Calculated properties

amorphous Sn71W16Mg13 oxide by r2SCAN+rVV10 (remark: a learned potential made the glass) → density 6.274 g/cm³, Young's modulus 110 GPa, mean coordination of the cations 5.67, mean bond length 2.028 Å, formation energy -1.94 eV/atom
a-In0.59Sn0.22W0.19O1.895 by r2SCAN with HSE06's shift (remark: a learned potential made the glass) → calculated Tauc gap 3.26 eV, refractive index at 633 nm 2.132
amorphous Al80Mg14Sr6 oxide by DFT-r2SCAN (remark: a learned potential made the glass) → static dielectric constant 9.34
amorphous Ta72Si21Ti7 oxide by r2SCAN+rVV10 (remark: a learned potential made the glass) → density 6.050 g/cm³, Young's modulus 83.6 GPa, mean coordination of the cations 5.12, mean bond length 1.888 Å, formation energy -3.02 eV/atom
amorphous Ge50Si17Se33 by r2SCAN with HSE06's shift (remark: a learned potential made the glass; this method failed a lab check: Tauc gap, between like materials) → calculated Tauc gap 0.834 eV
a-Si–Se (25 at.% Si and 75 at.% Se) by r2SCAN with HSE06's shift (remark: a learned potential made the glass) → refractive index at 1550 nm 2.166
a-SiAlYOxNy (Si:Al:Y = 52:30:18, O:N = 78:22) by DFT-r2SCAN (remark: a learned potential made the glass) → formation energy -2.685 eV/atom
amorphous Sb20Te52S28 by a learned potential → density 5.166 g/cm³, number density 31.21 atoms/nm³, mean coordination 2.55
a-Ge0.28Sb0.17Te0.55 by DFT-HSE06 (remark: a learned potential made the glass) → calculated gap without tail states 1.20 eV
a-Hf0.51Sr0.3Zr0.19O1.7 by r2SCAN+rVV10 (remark: a learned potential made the glass) → density 6.982 g/cm³, Young's modulus 96.4 GPa, mean coordination of the cations 6.30, mean bond length 2.251 Å, formation energy -3.61 eV/atom
a-Ge0.16As0.09P0.07Se0.68 by r2SCAN with HSE06's shift (remark: a learned potential made the glass; this method failed a lab check: Tauc gap, between like materials) → calculated Tauc gap 1.64 eV
amorphous Si76B12Zn12 oxide by DFT-r2SCAN (remark: a learned potential made the glass) → static dielectric constant 4.40
a-Zn0.76Sn0.24O1.24 by DFT-r2SCAN (remark: a learned potential made the glass) → static dielectric constant 14.3
a-Ge0.15P0.12Se0.73 by DFT-r2SCAN (remark: a learned potential made the glass) → static dielectric constant 8.91
Co0.74Hf0.18B0.08 metallic glass by DFT-r2SCAN (remark: a learned potential made the glass) → density 10.41 g/cm³, mean coordination 12.0, mean bond length 2.577 Å, formation energy -0.0614 eV/atom
amorphous As46Ge24S30 by DFT-r2SCAN (remark: a learned potential made the glass) → static dielectric constant 12.7